Calculations on Fe<sub>13</sub>Pb<sub>3</sub> [Pm-3m, No. 221] with r2SCAN yield a mean E<sub>vac</sub> for a set of vacancies of -0.45 eV.